DFT results

At the vdW-DF2 level, the orthorhombic LaRhGe₂ (001) surface (space group Cmcm) (4.3 Å slab) (remark: doubtful: it includes the strain energy of another functional's geometry) shows a surface energy of 0.75 J m-2. According to MACE-MPA-0 (machine-learned potential), the tetragonal Sc₂PdAu (110) surface (space group P4/mmm) (9.4 Å slab) has a surface energy of 0.98 J m-2. According to DFT-HSE06, the tetragonal CaPd₄Sn₂ (101) surface (space group I4/mcm) (11.6 Å slab) (remark: doubtful: it includes the strain energy of another functional's geometry) has a surface energy of 1.13 J m-2. At the MACE-MPA-0 (machine-learned potential) level, the tetragonal MgZr₂Sn (100) surface (space group I4/mmm) (8.6 Å slab) shows a surface energy of 1.27 J m-2. At the DFT-r2SCAN level, the hexagonal CaVB₄ (112̄0) surface (space group P6/mmm) (6.1 Å slab) shows a surface energy of 2.32 J m-2. According to DFT-HSE06, the tetragonal Zn₂InAl₂ (100) surface (space group I4/mmm) (7.9 Å slab) (remark: doubtful: it includes the strain energy of another functional's geometry) has a surface energy of 0.87 J m-2. At the PET-OMat-S+D3(BJ) (machine-learned potential) level, the rhombohedral CdInPS (112̄0) surface (space group R3m) (4.1 Å slab) shows a surface energy of 0.57 J m-2. At the DFT (LDA) level, the (010) surface of HfCoSi (space group Pnma) (9.5 Å film) (remark: doubtful: it includes the strain energy of another functional's geometry) shows a surface energy of 2.92 J m-2. According to HSE03, the orthorhombic CaPdIn₂ (001) surface (space group Cmcm) (15.5 Å slab) (remark: doubtful: it includes the strain energy of another functional's geometry) has a surface energy of 1.10 J m-2. At the DFT-HSE06 level, the tetragonal ZrPbO₄ (110) surface (space group I4₁/a) (7.4 Å slab) shows a surface energy of 1.01 J m-2. At the DFT-HSE06 level, the tetragonal MoCo₃Ni₄ (100) surface (space group I4/mmm) (5.2 Å slab) (remark: doubtful: it includes the strain energy of another functional's geometry) shows a surface energy of 2.03 J m-2. At the vdW-DF2 level, the hexagonal Sc₃RuCo₂Sn₃ (101̄0) surface (space group P6̄2m) (6.4 Å slab) (remark: doubtful: it includes the strain energy of another functional's geometry) shows a surface energy of 1.13 J m-2.